Calculated properties

Within HSE06 on r2SCAN geometries, an O atom (neighbours Ga at 1.82 Å (which has 4 O), Ga at 1.83 Å (4 O), Zn at 2.02 Å (4 O); 2.28 Å from the defect) at an O vacancy (charge +2; the missing O was bonded to 3 Ga; nearest metals Ga at 2.3 Å, Ga at 2.4 Å, Ga at 2.7 Å, Zn at 2.9 Å and Ga at 3.1 Å) in amorphous Ga-Zn oxide (Ga:Zn = 2:1) (remark: such values missed their lab check; a learned potential made the glass; includes a lasting rearrangement of the glass) is found to have an electric quadrupole coupling constant C_Q of the O-17 nucleus of 5.69 MHz and an EFG tensor asymmetry of 0.76.
Within HISS, an H-decorated N vacancy near the interface of Al₀.₂₅Ga₀.₇₅N grown pseudomorphically on GaN(0001) (1.0 Å into the Al0.25Ga0.75N from interface 1, the Ga face, (0001), of GaN against Al0.25Ga0.75N) (remark: one site in one model; the passivant doesn't stay bonded at the defect; not checked against measurements) is found to have a final-minus-initial energy of the passivation reaction, exchanging atoms with molecular H₂, at EF = Ev + Eg/2 of GaN of -0.01 eV.